According to PBEsol ΔSCF on r2SCAN+rVV10 geometries, a C atom (in C12H28HfO4; bonded to H, O and 2 C; one of 4 alike) of reacted Hf(OiPr)4 (split into C9H21HfO3 (on O) and C3H7O (on Si)) on amorphous SiO2 surface with Si-CH3 species at an areal density of 4.1 nm⁻² (adsorption density 0.34 nm⁻²) (remark: not checked against measurements; one small patch, and a learned potential made the glass; other products may be lower) has a core-level C 1s binding-energy shift (relative to C bonded to H, O and 2 C in gaseous Hf(OiPr)4) of -0.42 eV.